1. filled skutterudite CeRu₄Sb₁₂: optB86b-vdW μ_spin(Ce) 0.00 μ_B
2. monoclinic cerium phosphate: r2SCAN+U μ_spin(Ce) 0.95 μ_B